Calculated properties

La4Te2SeS (P2/m), neutral O interstitial, 32-atom cell, from the pure elements by r²SCAN → E$_{form}$ -4.7 eV
Ga4N2AsSb (P-4m2), neutral Ga-on-Sb antisite, 32-atom cell, from the pure elements by rMS-RPBEl (remark: doubtful: it includes the strain energy of another functional's geometry) → E$_{form}$ -0.6 eV
Ti$_6$PtTe$_2$ (P$\bar{6}$2m, no. 189), neutral missing Te atom, 27-atom cell, from the pure elements by PET-MAD-S 1.6 (machine-learned potential) → E$_{form}$ 3.8 eV
In$_5$Se$_8$ (I$\bar{4}$m2, no. 119), neutral antisite In on the Se sublattice (3-fold site), 26-atom cell, Se-rich by SevenNet-l3i5 (machine-learned potential) (remark: doubtful: it relaxed to a cell whose proportions differ from the given one's by over 8%) → E$_{form}$ 1.0 eV
TaSe$_2$H (R3m, no. 160), neutral missing H atom, 28-atom cell, from the pure elements by r²SCAN+D3(BJ) → E$_{form}$ 0.5 eV
ZrTi$_2$SnS$_8$ (P2/m, no. 10), neutral antisite Sn on the Ti sublattice (site 2 of 2), 24-atom cell, from the pure elements by LDA (remark: doubtful: it includes the strain energy of another functional's geometry) → E$_{form}$ 2.9 eV
Ta$_{11}$Mo$_5$ (Pm, no. 6), neutral missing Ta atom (site 5 of 8), 32-atom cell, Ta-rich by PET-OMat-S (machine-learned potential) → E$_{form}$ 2.9 eV
InAl$_2$NP$_2$ (I$\bar{4}$m2, no. 119), neutral missing N atom, 30-atom cell, from the pure elements by HSE06 (remark: doubtful: it includes the strain energy of another functional's geometry) → E$_{form}$ 3.1 eV
In$_3$Ga$_2$P$_2$As$_3$ (Cm, no. 8), neutral antisite P on the As sublattice (next to 3 Ga and 1 In), 30-atom cell, from the pure elements by WC (remark: doubtful: it includes the strain energy of another functional's geometry) → E$_{form}$ 0.0 eV
vacancy-ordered double perovskite rubidium hexaiodotellurate (P4/mnc, no. 128), neutral missing Rb atom, 36-atom cell, from the pure elements by HSE06 (remark: doubtful: it includes the strain energy of another functional's geometry) → E$_{form}$ 4.4 eV
AgGeTaO$_5$ (C2/c, no. 15), neutral missing Ge atom, 32-atom cell, from the pure elements by optPBE-vdW (remark: doubtful: it includes the strain energy of another functional's geometry) → E$_{form}$ 7.4 eV
YSc3In3N7 (Cm), neutral In vacancy (site 1 of 3), 42-atom cell, from the pure elements by r²SCAN → E$_{form}$ 5.5 eV
SrAu$_{11}$Cu (P$\bar{1}$, no. 2), neutral missing Au atom (next to 9 Au and 1 Cu), 26-atom cell, from the pure elements by vdW-DF3-opt2 (remark: doubtful: it includes the strain energy of another functional's geometry) → E$_{form}$ 0.8 eV
V$_2$MoSi (Ama2, no. 40), neutral missing Mo atom, 32-atom cell, from the pure elements by PET-OMat-S (machine-learned potential) → E$_{form}$ 2.7 eV
In$_6$AsSb$_5$ (P4mm, no. 99), neutral antisite As on the Sb sublattice (site 2 of 5), 24-atom cell, from the pure elements by GGA-PBEsol → E$_{form}$ 0.1 eV
FeSeS (P2$_1$3, no. 198), neutral antisite Se on the S sublattice, 24-atom cell, from the pure elements by AM05 (remark: doubtful: it includes the strain energy of another functional's geometry) → E$_{form}$ 0.2 eV
CaLaRh$_2$ (P4/mmm, no. 123), neutral missing Ca atom, 32-atom cell, from the pure elements by HSE06 (remark: doubtful: it includes the strain energy of another functional's geometry) → E$_{form}$ 2.5 eV
In$_5$GaAs$_5$Sb (Cm, no. 8), neutral As interstitial, 36-atom cell, from the pure elements by GGA-PBEsol (remark: doubtful) → E$_{form}$ 2.0 eV
Hf$_2$SnSe$_5$Te (Cm, no. 8), neutral Sn interstitial, 27-atom cell, from the pure elements by HSE06+D3(BJ) (remark: doubtful: it includes the strain energy of another functional's geometry) → E$_{form}$ -0.2 eV
CsCu$_2$Cl$_2$I (P2$_1$/m, no. 11), neutral Cl interstitial, 24-atom cell, from the pure elements by N12 (remark: doubtful: it includes the strain energy of another functional's geometry) → E$_{form}$ 0.3 eV
LaNiAl4Ge2 (R-3m), neutral La vacancy, 32-atom cell, from the pure elements by PET-OMAD-S (machine-learned potential) → E$_{form}$ 3.8 eV
TaMo$_4$CN$_4$ (P3m1, no. 156), neutral antisite Ta on the Mo sublattice (site 1 of 4), 40-atom cell, from the pure elements by GGA-PBEsol → E$_{form}$ -1.9 eV
In$_3$AlP$_2$Sb$_2$ (Amm2, no. 38), neutral antisite Al on the In sublattice (site 2 of 2), 32-atom cell, from the pure elements by r²SCAN+SOC (remark: doubtful: it includes the strain energy of another functional's geometry) → E$_{form}$ -0.3 eV
In$_4$Ga$_4$S$_3$Se$_5$ (P3m1, no. 156), neutral antisite S on the Se sublattice (site 1 of 5), 48-atom cell, from the pure elements by HSE06+D3(BJ) (remark: doubtful: it includes the strain energy of another functional's geometry) → E$_{form}$ -0.3 eV
Ga$_5$AlSn (P4/mmm, no. 123), neutral H in an interstitial position, 28-atom cell, from the pure elements by r²SCAN+SOC → E$_{form}$ 1.5 eV
Al8PAs3Sb4 (C2), neutral F interstitial, 32-atom cell, from the pure elements by GGA-PBEsol → E$_{form}$ -2.8 eV
CuAl$_2$Se$_4$ (P$\bar{4}$2m, no. 111), neutral missing Al atom, 28-atom cell, from the pure elements by r²SCAN → E$_{form}$ 3.8 eV
BaNi$_3$Zn$_2$ (P6/mmm, no. 191), neutral missing Ba atom, 36-atom cell, from the pure elements by r²SCAN → E$_{form}$ 1.3 eV
BaSr2Sc2O6 (I4/mmm), neutral Sr interstitial, 33-atom cell, from the pure elements by MACE-MPA-0 (machine-learned potential) → E$_{form}$ 4.4 eV
Ga2Al2BAs5 (R3m), neutral As interstitial, 40-atom cell, from the pure elements by optPBE-vdW (remark: doubtful: it includes the strain energy of another functional's geometry) → E$_{form}$ 1.7 eV
Ti$_2$AlSn (P4/mmm, no. 123), neutral Al interstitial, 32-atom cell, from the pure elements by PET-OMat-S (machine-learned potential) → E$_{form}$ 3.1 eV
Y4PtGa3 (Cm), neutral Ga interstitial, 32-atom cell, from the pure elements by MACE-MPA-0 (machine-learned potential) → E$_{form}$ 0.5 eV